Computed values

Q: What does optB86b-vdW+SOC give for the (10-10) face of hexagonal TiFeP (P-62m) (5.1 Å thick film)?
A: The electron work function is 3.78 eV.

Task: estimate the BEEF-vdW result for a neutral V_O center (next to 3 Al) in hexagonal In3AlO6 (P-6m2) (30-atom supercell, referenced to the pure elements) (remark: doubtful: it includes the strain energy of another functional's geometry).
Answer: ΔE_f 5.68 eV